{"compound": "In4AlN3As2", "space_group": "Cm", "system": "-1% uniaxial strain along [010]", "method": "HSE06 hybrid DFT", "volume [Å³ per atom]": 18}
{"compound": "AgAu2Sn4", "space_group": "R-3m", "method": "r2SCAN meta-GGA", "volume [Å³ per atom]": 24}